Simulation summary

Formula	Symmetry	System	Functional	Static dielectric constant
Mg2ZnO3	P-3m1, no. 164	ε_biax = +1.2% in the (0001) plane	DFT (LDA)	13.8